Computed values

CaPO₃ [P2₁/c] / DFT (r2SCAN) / electronic part of the relative permittivity (εel): 2.56 / ionic contribution to the dielectric constant: 3.28 / n: 1.60 / birefringence: 0.091 / sub-gap reflectivity R: 0.053 / electronic part of the polarisability (αel): 6.27 Å³ per formula unit
BaLu₂O₄ [Pnma] / DFT (r2SCAN) / low-frequency dielectric constant: 17.4